Tl2BaNbCl8 [P2/m]; r²SCAN+rVV10; niobium electric field gradient (V_zz): 4.69 ×10²¹ V/m²; EFG asymmetry parameter η at the Nb site: 0.10; Nb quadrupolar coupling constant C_Q (absolute value): 36.3 MHz; max. NQR freq. (Nb): 6.04 MHz